Simulation summary

Task: estimate the r²SCAN result for Cu2Mn5LiKAs5 (P-4m2, no. 115).
Answer: calculated bandgap energy 0.0 eV

Q: What does r²SCAN give for cubic antiperovskite BiSr3N?
A: The volume per atom is 29 A^3/atom.

Q: What does r²SCAN give for Co3Si (Cmcm, no. 63)?
A: The volume per atom is 10 A^3/atom.

Q: What does r2SCAN+rVV10 give for CoGaSn2Sb3 (R-3m)?
A: The formation enthalpy is 0.1 eV atom⁻¹.

Task: estimate the r2SCAN+rVV10 result for TaHfPd2Se6 (C2/m, no. 12).
Answer: formation enthalpy -0.9 eV atom⁻¹

Task: estimate the r2SCAN+rVV10 result for NiV3Sb5 (C2/m, no. 12).
Answer: formation enthalpy -0.1 eV atom⁻¹

Task: estimate the r2SCAN+rVV10 result for Ru3Se5F2 (P21, no. 4).
Answer: calculated minimum vertical gap between the valence and conduction bands 0.37 eV

Task: estimate the r²SCAN result for Y2Sc2ZrP3 (P21/c) (remark: the magnetic order is undecided).
Answer: largest atom-resolved magnetic moment 0.12 Bohr magnetons, volume magnetization μ0M 0.03 T, Fermi-level spin polarization magnitude 5 % and ferromagnetic stabilization energy relative to the lowest competing magnetic order 1 meV per magnetic atom

Q: What does HSE give for Ti2MnO6 (P42/mnm, no. 136)?
A: The calculated minimum vertical gap between the valence and conduction bands is 2.37 eV, the ρ is 4.59 g/cm3 and the energy above the convex hull of competing phases is 33 meV per atom.

Q: What does r²SCAN give for Li4Fe3CoAs4 (P-42m)?
A: The volume per atom is 16 A^3/atom.

Task: estimate the r²SCAN result for MnCaBa2Se4 (P21/m, no. 11).
Answer: ρ 4.80 g/cm3, energy above the convex hull of competing phases 21 meV per atom and cohesive energy 4.45 eV atom⁻¹

Q: What does r²SCAN give for Sr2SbF (P21/c, no. 14)?
A: The formation enthalpy is -2.3 eV atom⁻¹.

Task: estimate the r²SCAN result for Cu9Co8Se16 (I-42m).
Answer: calculated bandgap energy 0.0 eV

Q: What does r2SCANh give for WZnLuLiO6 (P21, no. 4)?
A: The calculated minimum vertical gap between the valence and conduction bands is 4.67 eV, the calculated Eg^SOC is 4.43 eV, the ρ is 7.96 g/cm3 and the energy above the convex hull of competing phases is 25 meV per atom.

Q: What does HSE06+MBD-FI (on r2SCAN+rVV10's structures) give for Bi2Sb2TeSe5 (P21/m, no. 11) (scheme: MBD-FI, parts: layers)?
A: The exfoliation energy E_exf from HSE06 with the MBD-FI dispersion correction is 11.1 meV/Å².

Task: estimate the r²SCAN result for AuMgYO3 (P63mc, no. 186).
Answer: volume per atom 15 A^3/atom